DFT results

Calculations on wurtzite-type AlN with yttrium substituted on 8.33% of the cation sites (film orientation (0001), biaxial strain +1%, one Al$_{44}$Y$_{4}$N$_{48}$ SQS, switching path: uniform, via layered hexagonal) with r²SCAN+rVV10 yield a spontaneous polarization (half the charge switched along c) of 121.8 μC/cm², a mean travel of the anions relative to the cations of 1.117 Å and an effective charge of an anion over its travel of -3.00 e.